r2SCAN predicts that Sr2LaSbO6 in P21/c has an elongation of the Wulff shape of 1.011, a Wulff shape flatness of 1.03, a fraction of the Wulff shape covered by the predominant {hkl} family of 26 %, an area-weighted mean surface energy from the Wulff construction of 1.06 J m⁻², a formation energy of a 5 nm nanoparticle of -2.724 eV per atom and a sphericity Ψ of the equilibrium particle shape of 0.94.

r2SCAN+rVV10 gives intermetallic InSn$_3$Bi in P2$_1$/m (remark: with most of the surface rearranged) an elongation of the Wulff shape of 1.06, a Wulff shape flatness of 1.08, a fraction of the Wulff shape covered by the predominant {hkl} family of 18 %, an area-weighted mean surface energy from the Wulff construction of 0.491 J m⁻², a formation energy of a 5 nm nanoparticle of 0.225 eV per atom and a sphericity Ψ of the equilibrium particle shape of 0.96.

r2SCAN+rVV10 gives La2Ir2Sn in C2/c an elongation of the Wulff shape of 1.07, a Wulff shape flatness of 1.033, a fraction of the Wulff shape covered by the predominant {hkl} family of 19 %, an area-weighted mean surface energy from the Wulff construction of 1.27 J m⁻², a formation energy of a 5 nm nanoparticle of -0.619 eV per atom and a sphericity Ψ of the equilibrium particle shape of 0.95.

r2SCAN gives ZrNbB3 in Cmcm an elongation of the Wulff shape of 1.03, a Wulff shape flatness of 1.01, a fraction of the Wulff shape covered by the predominant {hkl} family of 35 %, an area-weighted mean surface energy from the Wulff construction of 3.094 J m⁻², a formation energy of a 5 nm nanoparticle of -0.689 eV per atom and a sphericity Ψ of the equilibrium particle shape of 0.94.

r2SCAN predicts that Y2Zn5Al3 in Ibam has an elongation of the Wulff shape of 1.01, a Wulff shape flatness of 1.05, an area-weighted mean surface energy from the Wulff construction of 1.291 J m⁻², a formation energy of a 5 nm nanoparticle of -0.231 eV per atom and a sphericity Ψ of the equilibrium particle shape of 0.95.

r2SCAN+rVV10 gives SbSc$_3$Te$_2$ in C2/m an elongation of the Wulff shape of 1, a Wulff shape flatness of 1, a fraction of the Wulff shape covered by the predominant {hkl} family of 67 %, an area-weighted mean surface energy from the Wulff construction of 0.57 J m⁻², a formation energy of a 5 nm nanoparticle of -1.137 eV per atom and a sphericity Ψ of the equilibrium particle shape of 0.81.

r2SCAN predicts that C$_2$Hf$_4$Si in Cmcm has an elongation of the Wulff shape of 1.09, a Wulff shape flatness of 1.025, a fraction of the Wulff shape covered by the predominant {hkl} family of 53 %, an area-weighted mean surface energy from the Wulff construction of 2.09 J m⁻², a formation energy of a 5 nm nanoparticle of -0.625 eV per atom and a sphericity Ψ of the equilibrium particle shape of 0.89.

r2SCAN+U predicts that the potassium nickel fluoride K$_2$Ni$_3$F$_8$ in C2/m has an elongation of the Wulff shape of 1.21, a Wulff shape flatness of 1.32, a fraction of the Wulff shape covered by the predominant {hkl} family of 29 %, an area-weighted mean surface energy from the Wulff construction of 0.44 J m⁻², a formation energy of a 5 nm nanoparticle of -2.477 eV per atom and a sphericity Ψ of the equilibrium particle shape of 0.903.

r2SCAN gives CHf$_4$N$_3$ in R-3m an elongation of the Wulff shape of 1, a Wulff shape flatness of 1.01, an area-weighted mean surface energy from the Wulff construction of 1.78 J m⁻², a formation energy of a 5 nm nanoparticle of -1.531 eV per atom and a sphericity Ψ of the equilibrium particle shape of 0.83.

r2SCAN gives orthorhombic PtSi in Pnma an elongation of the Wulff shape of 1.07, a Wulff shape flatness of 1.12, a fraction of the Wulff shape covered by the predominant {hkl} family of 25 %, an area-weighted mean surface energy from the Wulff construction of 1.341 J m⁻², a formation energy of a 5 nm nanoparticle of -0.530 eV per atom and a sphericity Ψ of the equilibrium particle shape of 0.95.

r2SCAN+rVV10 gives the yttrium molybdenum oxide YMoO$_3$ in Pnma an elongation of the Wulff shape of 1.02, a Wulff shape flatness of 1.02, a fraction of the Wulff shape covered by the predominant {hkl} family of 41 %, an area-weighted mean surface energy from the Wulff construction of 1.88 J m⁻², a formation energy of a 5 nm nanoparticle of -2.687 eV per atom and a sphericity Ψ of the equilibrium particle shape of 0.95.

r2SCAN predicts that MnP-type rhodium monogermanide has an elongation of the Wulff shape of 1.05, a Wulff shape flatness of 1.19, a fraction of the Wulff shape covered by the predominant {hkl} family of 33 %, an area-weighted mean surface energy from the Wulff construction of 1.518 J m⁻², a formation energy of a 5 nm nanoparticle of -0.375 eV per atom and a sphericity Ψ of the equilibrium particle shape of 0.94.

r2SCAN gives lutetium digermanate in C2/m an elongation of the Wulff shape of 1.046, a Wulff shape flatness of 1.26, a fraction of the Wulff shape covered by the predominant {hkl} family of 40 %, an area-weighted mean surface energy from the Wulff construction of 1.18 J m⁻², a formation energy of a 5 nm nanoparticle of -2.675 eV per atom and a sphericity Ψ of the equilibrium particle shape of 0.90.

r2SCAN+rVV10 gives the indium tantalum sulfide InTaS$_2$ in P-6m2 (remark: with most of the surface rearranged) an elongation of the Wulff shape of 1, a Wulff shape flatness of 2.014, a fraction of the Wulff shape covered by the predominant {hkl} family of 52 %, an area-weighted mean surface energy from the Wulff construction of 0.78 J m⁻², a formation energy of a 5 nm nanoparticle of -0.884 eV per atom and a sphericity Ψ of the equilibrium particle shape of 0.87.

r2SCAN predicts that GeN$_3$Y$_4$ in P6$_3$/mmc has an elongation of the Wulff shape of 1.17, a Wulff shape flatness of 1, a fraction of the Wulff shape covered by the predominant {hkl} family of 51 %, an area-weighted mean surface energy from the Wulff construction of 1.572 J m⁻², a formation energy of a 5 nm nanoparticle of -1.428 eV per atom and a sphericity Ψ of the equilibrium particle shape of 0.94.

r2SCAN predicts that Y2NiS in Cmcm has an elongation of the Wulff shape of 1.03, a Wulff shape flatness of 1.421, a fraction of the Wulff shape covered by the predominant {hkl} family of 53 %, an area-weighted mean surface energy from the Wulff construction of 0.90 J m⁻², a formation energy of a 5 nm nanoparticle of -1.157 eV per atom and a sphericity Ψ of the equilibrium particle shape of 0.84.

r2SCAN+rVV10 gives Sr3PdGe3 in C2/m an elongation of the Wulff shape of 1.16, a Wulff shape flatness of 1.09, a fraction of the Wulff shape covered by the predominant {hkl} family of 24 %, an area-weighted mean surface energy from the Wulff construction of 0.835 J m⁻², a formation energy of a 5 nm nanoparticle of -0.566 eV per atom and a sphericity Ψ of the equilibrium particle shape of 0.93.

r2SCAN+rVV10 gives the barium zinc antimonide Ba$_2$ZnSb$_2$ in Ibam an elongation of the Wulff shape of 1.15, a Wulff shape flatness of 1.22, a fraction of the Wulff shape covered by the predominant {hkl} family of 31 %, an area-weighted mean surface energy from the Wulff construction of 0.549 J m⁻², a formation energy of a 5 nm nanoparticle of -0.914 eV per atom and a sphericity Ψ of the equilibrium particle shape of 0.90.

r2SCAN predicts that quicksilver in P6/mmm has an elongation of the Wulff shape of 1, a Wulff shape flatness of 1.04, an area-weighted mean surface energy from the Wulff construction of 0.22 J m⁻², a formation energy of a 5 nm nanoparticle of 0.042 eV per atom, a sphericity Ψ of the equilibrium particle shape of 0.97 and an area fraction of {0001} facets in the Wulff shape of 3.5 %.

r2SCAN+rVV10 gives LiIrGa2 in Fm-3m an elongation of the Wulff shape of 1, a Wulff shape flatness of 1, an area-weighted mean surface energy from the Wulff construction of 1.261 J m⁻², a formation energy of a 5 nm nanoparticle of -0.389 eV per atom and a sphericity Ψ of the equilibrium particle shape of 0.95.

r2SCAN gives GeSi$_7$Ti$_4$ in P-1 an elongation of the Wulff shape of 1.04, a Wulff shape flatness of 1.02, an area-weighted mean surface energy from the Wulff construction of 1.591 J m⁻², a formation energy of a 5 nm nanoparticle of -0.339 eV per atom and a sphericity Ψ of the equilibrium particle shape of 0.94.

r2SCAN predicts that MAX-phase niobium germanium carbide has an elongation of the Wulff shape of 1.2, a Wulff shape flatness of 1, a fraction of the Wulff shape covered by the predominant {hkl} family of 45 %, an area-weighted mean surface energy from the Wulff construction of 2.07 J m⁻², a formation energy of a 5 nm nanoparticle of -0.361 eV per atom and a sphericity Ψ of the equilibrium particle shape of 0.94.

r2SCAN gives YBi3Ru4O14 in R-3m an elongation of the Wulff shape of 1.12, a Wulff shape flatness of 1, a fraction of the Wulff shape covered by the predominant {hkl} family of 49 %, an area-weighted mean surface energy from the Wulff construction of 1.06 J m⁻², a formation energy of a 5 nm nanoparticle of -1.427 eV per atom and a sphericity Ψ of the equilibrium particle shape of 0.94.

r2SCAN predicts that intermetallic FeCoNi$_3$ in Cmcm has an elongation of the Wulff shape of 1.02, a Wulff shape flatness of 1.01, an area-weighted mean surface energy from the Wulff construction of 2.412 J m⁻², a formation energy of a 5 nm nanoparticle of 0.125 eV per atom and a sphericity Ψ of the equilibrium particle shape of 0.94.

r2SCAN+D4 predicts that BCNd$_2$ in C2/m has an elongation of the Wulff shape of 1.2, a Wulff shape flatness of 1.62, a fraction of the Wulff shape covered by the predominant {hkl} family of 34 %, an area-weighted mean surface energy from the Wulff construction of 0.97 J m⁻², a formation energy of a 5 nm nanoparticle of -0.229 eV per atom and a sphericity Ψ of the equilibrium particle shape of 0.87.

r2SCAN predicts that intermetallic Ru$_5$Ir in P-62m has an elongation of the Wulff shape of 1, a Wulff shape flatness of 1.07, a fraction of the Wulff shape covered by the predominant {hkl} family of 43 %, an area-weighted mean surface energy from the Wulff construction of 3.159 J m⁻², a formation energy of a 5 nm nanoparticle of 0.298 eV per atom and a sphericity Ψ of the equilibrium particle shape of 0.96.

r2SCAN gives the manganese gallium tin carbide Mn$_6$GaSnC$_2$ in P4/mmm an elongation of the Wulff shape of 1, a Wulff shape flatness of 1.011, an area-weighted mean surface energy from the Wulff construction of 1.44 J m⁻², a formation energy of a 5 nm nanoparticle of 0.029 eV per atom and a sphericity Ψ of the equilibrium particle shape of 0.90.

r2SCAN+rVV10 predicts that intermetallic Li$_{13}$Sn$_5$ in P-3m1 has an elongation of the Wulff shape of 1, a Wulff shape flatness of 1.075, a fraction of the Wulff shape covered by the predominant {hkl} family of 39 %, an area-weighted mean surface energy from the Wulff construction of 0.70 J m⁻², a formation energy of a 5 nm nanoparticle of -0.342 eV per atom and a sphericity Ψ of the equilibrium particle shape of 0.92.

r2SCAN gives the hafnium silicide Hf$_3$Si$_2$ in P4/mbm an elongation of the Wulff shape of 1, a Wulff shape flatness of 1.02, an area-weighted mean surface energy from the Wulff construction of 2.18 J m⁻², a formation energy of a 5 nm nanoparticle of -0.539 eV per atom and a sphericity Ψ of the equilibrium particle shape of 0.96.

r2SCAN predicts that intermetallic TaPd in P4/nmm has an elongation of the Wulff shape of 1, a Wulff shape flatness of 1.16, a fraction of the Wulff shape covered by the predominant {hkl} family of 25 %, an area-weighted mean surface energy from the Wulff construction of 2.34 J m⁻², a formation energy of a 5 nm nanoparticle of -0.072 eV per atom and a sphericity Ψ of the equilibrium particle shape of 0.95.

r2SCAN gives the hafnium niobium silicide Hf$_5$NbSi$_4$ in P4/m an elongation of the Wulff shape of 1, a Wulff shape flatness of 1, an area-weighted mean surface energy from the Wulff construction of 2.24 J m⁻², a formation energy of a 5 nm nanoparticle of -0.544 eV per atom and a sphericity Ψ of the equilibrium particle shape of 0.96.

r2SCAN gives GaAlO3 in R32 an elongation of the Wulff shape of 1, a Wulff shape flatness of 1.23, a fraction of the Wulff shape covered by the predominant {hkl} family of 33 %, an area-weighted mean surface energy from the Wulff construction of 1.753 J m⁻², a formation energy of a 5 nm nanoparticle of -2.552 eV per atom and a sphericity Ψ of the equilibrium particle shape of 0.95.